Computed values

Within B3LYP-D4/C-PCM with no outer waters, aqueous [CeF6]³⁻ (octahedral, doublet) is found to have a bond length d(Ce-F) of 2.335 Å.
Within B3LYP-D4/C-PCM with no outer waters, the aqueous [CeF3(H2O)3] complex (spin doublet, distorted octahedral coordination) is found to have a bond length d(Ce-F) of 2.229 Å, a shortest Ce–O(aqua) bond length of 2.654 Å and a length of the longest cerium–water bond of 2.666 Å.